Calculated properties

| Crystal | Space group | System | Theory | Remark | Result |
|---|---|---|---|---|---|
| initially clean Cu(111) surface with S at a coverage of 1.5 × 10¹⁴ cm⁻² | - | recoil ejection of S from the surface, 5.005 eV primary knock-on atom S in the topmost position, 3 S–Cu bonds to the slab, directed along the normal toward vacuum, 0.66 nm² cell, 0 K, one simulation | r2SCAN molecular dynamics | - | peak pull-back force F_max(S) 3.43 eV/Å; outward normal displacement of S at peak force 0.69 Å; polar ejection angle θ as the S clears the surface 3 deg; surface-parallel component of the S kinetic energy at escape 0.00 eV; E_k(slab) when the S gets clear of the surface 0.12 eV; Δr_max of the slab atoms as the ejected S comes clear 0.25 Å |
| aluminium nitride (AlN) | - | sulfur-zirconium pair (S_N–Zr_Al), most stable geometry for each charge state | HSE06 | not checked against measurements | V_rel (q = 0) 22.0 Å³; biaxial strain coefficient of the formation energy, (001) plane, tensile strain positive, charge state q = 0 -462 meV/%; dE_f/dε (uniaxial stress ∥ [100], tensile ε > 0, q = 0) -164 meV/% |
| pristine (111) facet of Rh | - | ordered monolayer of the phosphonic acid C6H7O3P (R-PO(OH)2 → RPO3H* + ½ H2, R = phenyl) | BEEF-vdW on rev-vdW-DF2 geometries | not checked against measurements; a small difference, which magnifies errors | ΔE per added molecule (3.22 → 4.02 molecules/nm², ΔE < 0 favorable) -1.5 eV; ΔE per added molecule (4.02 → 4.60 molecules/nm², ΔE < 0 favorable) 1.0 eV |
| Si–O bond cleavage in Si(OH)₃-OGe(OH)₃ (a cluster model of SiGe oxide) by H₃PO₄ and H₃O⁺ in aqueous solution | - | microsolvated with 3 more H2O, 1 mol/L etchant, pre-formed etchant complex, another alternative beyond the first, associative | r2SCAN-D4/SMD//B3LYP-D4 | this method missed its lab check | Gibbs energy of activation at 25 °C taken as the largest increase from the reactants or any preceding minimum 56.2 kJ mol⁻¹ |
| surface step Si₂H₆* + I* → SiH₃SiH₂* + HI* on the Mo/Si-terminated (110) surface of tetragonal MoSi₂ | - | - | optB88-vdW//rev-vdW-DF2 | not checked against measurements; an adsorbate has partly split | reaction energy E_rxn, non-interacting separate adsorbates 0.99 eV |
| zirconium orthosilicate (ZrSiO₄) | I4₁/amd, #141 | lanthanum-phosphorus pair (La_Zr–P_Si), charge state 0, C_2v symmetry | PBEsol at r2SCAN's lattice | - | interatomic distance d_P–O from the defect P, averaged over 4 adjacent O atoms 1.544 Å |
| amorphous oxide of Ga and Zn in the atomic ratio 2:1 | - | O atom (bonded to 3 Ga; 3.03 Å from the defect) at an O vacancy holding one H (charge +1; as H on metal; the missing O was bonded to 2 Ga and 2 Zn; nearest metals Ga at 2.2 Å, Zn at 2.4 Å, Ga at 2.4 Å, Zn at 2.6 Å and Ga at 3.5 Å) | LAK on r2SCAN geometries | such values missed their lab check; a learned potential made the glass | ¹⁷O quadrupolar coupling constant C_Q 5.97 MHz |
| amorphous InGaZnO4 (cooled at 3 K/ps) | - | O atom (neighbours Ga at 1.83 Å (which has 4 O), Ga at 1.84 Å (4 O), In at 2.33 Å (4 O); 3.62 Å from the defect) at an O vacancy (charge 0; the missing O was bonded to 1 In, 1 Ga and 1 Zn; nearest metals Zn at 1.5 Å, In at 1.6 Å, Ga at 2.6 Å, Ga at 3.3 Å and In at 3.7 Å) | LAK ΔSCF on r2SCAN geometries | not checked against measurements; a learned potential made the glass | ΔBE(O 1s) relative to the O mean in the defect-free film 0.17 eV |
| hydroxylated wurtzite ZnO(101̄0) with 3.0 terminal OH, 3.0 bridging OH and 3.0 H₂O per nm² | - | surface O atom (bonded to 3 Zn, and to B of the adsorbate; 1.5 Å below the adsorbate-free surface's top heavy atom) beside the adsorbed product of the step O-H* + BCl3 → O-BCl2* + HCl, surface coverage 0.75 nm⁻² | r2SCAN on r2SCAN+rVV10 geometries | the product may have lower forms | ground-state Bader charge of O -1.45 e; O Bader charge (core-hole state, incl. hole charge) -0.89 e |
| cadmium(II) telluride (CdTe) | - | phosphorus-hydrogen pair (P_Te–Hᵢ), charge 0, C3v symmetry, local vibrational mode: the 3rd highest of 4, 2-fold degenerate | HSE06 at r2SCAN's lattice | the structure may be metastable in r2SCAN | vibrational wavenumber in the harmonic approximation using a cell with 64 sites and a single k point 289 cm^-1 |
| H added to a regular Ge-Ge bond near the nitridated GeO₂/Ge(001) interface | - | in the germanium, 1.1 Å away from interface 2 | HSE06 | one site in one model; the passivant doesn't stay bonded at the defect; not checked against measurements | binding energy referenced to interstitial hydrogen 7.2 Å inside the germanium (positive when bound, Fermi level at the germanium valence band edge) 1.46 eV; E_bind w.r.t. interstitial H lying 7.2 Å into the Ge (mid-gap Fermi energy in Ge, positive for exothermic binding) 1.46 eV |
| GaN(0001) with a mixed termination of 75% Ga–OH and 25% Ga–H₂O, after Cl replaces 5.7 × 10¹⁴ OH per cm² | - | A = 1.05 nm² per surface cell | r2SCAN+rVV10 | a rebuilt layer, which a real surface needn't reach; the polar slab has an unscreened field; the starting surface has a lower form | N_broken (back bonds, per cell) 6 |
| amorphous oxide of In and Zn in the atomic ratio 1:1 | - | O atom (neighbours Zn at 1.98 Å (which has 4 O), Zn at 2.00 Å (4 O), In at 2.10 Å (4 O), In at 2.39 Å (6 O)), pristine, quenched model 6, 1 eV broadening, energies calibrated against the measured ZnO peak | r2SCAN with half a core hole | not checked against measurements; a learned potential made the glass | O K-edge absorption intensity at the top of peak 1 of 2 (as a cross section) 1.20 Mb; O K-edge XANES peak height (absolute cross section, 2nd of 2 peaks) 0.55 Mb |
| reaction Cu(P(CH3)3)(acac)* → Cu(acac)* + P(CH3)3* on Al-terminated θ-CuAl2(001) precovered with 1.6 acac per nm² | - | 1.83 nm² cell, acac: acetylacetonate | rev-vdW-DF2 | this method missed its lab check on clean surfaces' barriers; the saddle has no imaginary mode on a rigid slab; the surface itself rearranges; the clean surface's value is doubtful | coverage-induced shift of the transition-state energy from its clean-surface value, both relative to the gas phase 0.08 eV |
| non-crystalline HfO₂ carrying 6.7 OH per nm² of surface | - | surface O atom (bonded to H and Hf, and to C of the adsorbate; 0.8 Å above the adsorbate-free surface's top heavy atom) beside intact adsorbed HCHO, surface coverage 0.84 nm⁻² | r2SCAN on r2SCAN+rVV10 geometries | one small patch, and a learned potential made the glass; at best metastable, as a reacted form is lower; a bond of the surface opens | ground-state Bader charge of O -1.20 e; O Bader charge (core-hole state, incl. hole charge) -0.79 e |
| glassy Si₄O₅N₂ | - | reaction Si-N + HBr → Si-Br + H-N of one molecule with one Si-N bond, one representative scissile bond of 1.73 Å making angles of 123° and 125° at N, first shells: 2 O and 2 N around the attacked Si, 3 Si around the leaving N | transition-state theory on r2SCAN+rVV10 | not checked against measurements; a learned potential made the glass; rough, as the saddle's unstable mode wasn't resolved; the attacked bond doesn't fully break; no tunnelling or back reaction | log10 of the attempt frequency in s⁻¹ at 900 °C, including the zero-point energy factor 12.3 |